With rev-vdW-DF2, we obtain for CuSn3O4 (P4mm) (+4.5% biaxial strain in the (100) plane, other dimensions held) a mean distance to the closest neighbouring atom of 2.151 Å, a shortest Cu–neighbor distance in the first coordination shell of 1.953 Å and a d_max from Cu to its first coordination shell of 2.028 Å.
With DFT (PBEsol), we obtain for In3Ga2AlN6 (Cm) an electron effective mass m* of 0.10 m_e.